Task: estimate the HISS result for N on O's site in amorphous InGaZnO4 of low density (5.24 g/cm³) (at an O site originally bonded to Ga at 1.82 Å, Ga at 1.89 Å, Zn at 2.03 Å) (remark: a learned potential made the glass; not checked against measurements, and a related check on crystals missed; one site in one model).
Answer: reaction energy Er for occupying the vacant O site from ½N₂ (charge state going from 0 to -1, electron chemical potential at the CBM, negative if downhill) -0.98 eV and reaction energy Er for occupying the vacant O site from ½N₂ (charge state going from +2 to -1, electron chemical potential at the CBM, negative if downhill) -0.86 eV